| formula | space group | functional | remark | net moment [μB/atom] |
|---|---|---|---|---|
| lanthanum copper rhodium oxide La7Cu6RhO21 | R-3 | DFT (r2SCAN) | - | 0.06 |
| CdAs2 | I4122 | r²SCAN+rVV10 | - | 0.00 |
| Y5Si3N9 | Cmce | DFT (r2SCAN) | - | 0.00 |
| tricopper antimonide | P21/c | DFT (PBEsol) | - | 0.00 |
| cesium molybdenum sulfide CsMoS2 | P-43m | DFT (r2SCAN) | - | 0.00 |
| Ta2O5 | C2/m | DFT (PBEsol) | - | 0.00 |
| ruthenium germanide Ru4Ge3 | I-43d | DFT (r2SCAN) | - | 0.18 |
| AgPN2 | I-42d | hybrid DFT (HSE06) | - | 0.00 |
| Ga6YSb3Se6 | P63mc | r²SCAN+rVV10 | - | 0.00 |
| barium lanthanum antimonide Ba2La2Sb3 | I213 | r²SCAN+rVV10 | - | 0.13 |
| Al2Cr2Te5 | P63/mmc | r²SCAN+rVV10 | the magnetic order is undecided | 0.00 |
| MgCs7Te5F23 | P-1 | r²SCAN+rVV10 | - | 0.00 |